DFT results

DFT-HSE06 run on near-interface Si dangling bond with three N back-bonds at Si₃N₄ on both polar faces of GaN, 1.0 Å into the amorphous Si3N4 from interface 2, the N face, (000-1), of GaN against Si3N4, total charge 0, reaction: Si-H + NH3 → Si-NH2 + H2 (remark: one path at one site in one model; not checked against measurements) finished: energy of the initial state relative to the neutral passivated site alone and NH3 in the gas = 0.41 eV, energy of the transition state relative to the neutral passivated site alone and NH3 in the gas = 2.53 eV, energy of the final state relative to the neutral passivated site alone and NH3 in the gas = 1.29 eV